Simulation summary

A15 Ta3Au in Pm-3n, gold-site niobium (Nb_Au), 25% Nb by r2SCAN+D3(BJ)-ATM => density of states within about 0.4 eV of the Fermi level 0.806 states/eV per atom
magnesium iron oxide (Mg2FeO4) in I4_1/amd by r2SCAN (remark: doubtful: it relaxed to a cell whose proportions differ from the given one's by over 8%) => density of states within about 0.4 eV of the Fermi level 0.199 states/eV per atom, spin polarisation near the Fermi level 99.94 %, largest spin moment on one atom 3.209 μB
tin germanide (SnGe) in R3m, neutral missing germanium atom (v_Ge) (site 3 of 7), 42-atom cell by r2SCAN => density of states within about 0.4 eV of the Fermi level 0.188 states/eV per atom
calcium ruthenium platinum silicide (Ca2RuPt3Si4) in P-4m2, neutral missing platinum atom (v_Pt) (4-fold site), 40-atom cell by AM05 => density of states within about 0.4 eV of the Fermi level 0.435 states/eV per atom
4Hb-tantalum(IV) selenide in P6_3/mmc, tantalum-site indium (In_Ta) (site 1 of 2), 1 in 16 by r2SCAN+D3(BJ) (remark: doubtful: the cells may differ in a second way, such as a distortion that only some of them made, so their differences needn't come from the stated change) => density of states within about 0.4 eV of the Fermi level 0.470 states/eV per atom
HfIrRhSn in I-4m2, neutral Sn vacancy, 32-atom cell by HSE06 (remark: doubtful) => density of states within about 0.4 eV of the Fermi level 0.258 states/eV per atom
La-Ag-In-Al compound La2Ag3InAl4 in P-4m2, neutral silver-on-lanthanum antisite (Ag_La), 30-atom cell by PBEsol => density of states within about 0.4 eV of the Fermi level 0.434 states/eV per atom
RuPd3Si2Ge2 in Pm by vdW-DF-cx => density of states within about 0.4 eV of the Fermi level 0.297 states/eV per atom, energy of mixing from RuPd3Ge4 and RuPd3Si4 in the Pm structure 24.14 meV/atom